DFT results

crystal	symmetry	case	theory	remark	result
3-atom Rh cluster on chlorinated monoclinic HfO2(-111), with 2.3 terminal Cl and 6.9 bridging Cl per nm²	-	lowest-energy configuration found, surface reaction allowed	PBEsol	the same calculation in r2SCAN+rVV10 missed its lab check; an atom lies within the surface; it reacts with the surface, and a lower structure may well be missing	energy per atom relative to the bulk metal 1.64 eV; binding energy per atom against free atoms (positive if bound) 5.04 eV
the gas-phase reaction RuO4 + SiF(OSiH3)3 → RuO3(OSi(OSiH3)3)F	-	second reactant: a molecular model of a fluoride; surface modeled: silica	PW6B95-D3(BJ)//ωB97X-D3(BJ)	not checked against measurements; the saddle lies below the product; a lower saddle may exist	activation enthalpy at 298 K (from separated reactants, singlet path) 127.5 kJ/mol
W	Pm-3n, #223	hydrogen hopping between interstitial positions, tunneling neglected	r²SCAN+rVV10 + harmonic transition-state theory on rescaled r²SCAN geometries and vibrations	the same calculation in r2SCAN missed its lab check on activation energies	log10 of the diffusivity in m²/s (100 °C) -10.7; log10 of the diffusivity in m²/s (400 °C) -8.8; log10 of the diffusivity in m²/s (800 °C) -8.0; activation energy of diffusion (Arrhenius slope at 400 °C) 0.30 eV; log10 of the diffusion prefactor D0 in m²/s (400 °C) -6.6
amorphous WO3 with 4.1 OH/nm² (model of the native oxide on W)	-	(benzene)(1,3-cyclohexadiene)ruthenium adsorbed, supercell area 1.46 nm², p_gas = 10 Pa	transition-state theory on optB88-vdW//r²SCAN+rVV10	not checked against measurements; one patch of a glass that a learned potential made	log10 of the equilibrium fractional coverage by the intact molecule, ignoring reactions (250 °C) -4.1
perovskite SrTiO3 with 1 Al for Ti and 1 Nb for Ti in 4 formula units	-	lowest arrangement found, stress-free, space group P4/m, pseudocubic axes a ≤ b ≤ c, single domain at 0 K and fixed strain	PBEsol	the same calculation in r2SCAN+rVV10 missed its lab check; omits the quantum motion that keeps real SrTiO3 non-polar	permittivity between fields of ±1 MV/cm (along c) 107; polarization induced by 1 MV/cm (along c) 9.41 μC/cm²; energy density stored at 1 MV/cm (along c) 3.54 J/cm³
S substituting for Si at the coincidence interface of tetragonal MoSi2(110) with Ti(0001)	-	energetically preferred site, coverage of one solute per 0.71 nm², surface cells matched 4:9, misorientation 0.1°, Ti in-plane strains 2.8% and 2.5%	r2SCAN	an idealized interface, with no sites tried inside the Ti; a lower structure may exist; a lower, rearranged form isn't counted	shortest S-Ti distance from the solute 2.31 Å; shortest S-Mo distance from the solute 2.41 Å; shortest S-Si distance from the solute 2.55 Å; Voronoi volume of the S solute 12.9 Å³
β-Si3N4(0001) with NH2 and NH coverages of 6.0 and 6.0 nm⁻²	-	etch step (*N)2(*NH)Si(CH3) + HF(g) → (*N)2SiF(CH3)···*NH2 (HF adding across the Si-N back bond (to *NH)), supercell cross-section 1.50 nm²	r²SCAN+rVV10	-	theoretical gap of the thin slab with its surface states (before the step) 3.74 eV; theoretical gap of the thin slab with its surface states (at the transition state) 3.89 eV; theoretical gap of the thin slab with its surface states (with the products adsorbed) 3.77 eV
amorphous Ga2O3	-	Ga atom (neighbours O at 1.84, 1.89, 1.92 and 2.11 Å; H at 1.71 Å; nearest metal Ga at 2.90 Å; 1.71 Å from the defect) at an O vacancy holding one H (charge 0; as H on metal; the missing O was bonded to 4 Ga; nearest metals Ga at 1.6 Å, Ga at 2.0 Å, Ga at 2.2 Å, Ga at 2.2 Å and Ga at 3.3 Å)	LAK on r²SCAN geometries	a learned potential made the glass; it may ionize in a larger cell; this form is never the stable one in HSE06	net s spin on the atom (in its PAW sphere) 0.024 electrons; net p spin on the atom (in its PAW sphere) 0.028 electrons; net d spin on the atom (in its PAW sphere) 0.006 electrons